First-principles data

Calculations on Co4CuPd (#174) with EAM (force field) yield a G_H of 54.16 GPa, a VRH Young's modulus of 146.4 GPa, an elastic stiffness constant C11 of 236.2 GPa, an elastic stiffness constant C12 of 144.4 GPa, an elastic stiffness constant C13 of 109.7 GPa and an elastic stiffness constant C33 of 285.8 GPa. Calculations on Cd2PbSe2Te (#71) with PBEsol+D3(BJ) (remark: doubtful: it includes the strain energy of another functional's geometry) yield a heat of formation of -0.3 eV/atom. With PET-OMat-S (machine-learned potential), we obtain for Co5Mn3 (#25) a lowest zone-center optical phonon frequency (negative if imaginary) of 111.5 cm^-1. With GGA-PBEsol, we obtain for barium zirconium selenide (#140) an atomic volume of 27 Å^3/atom.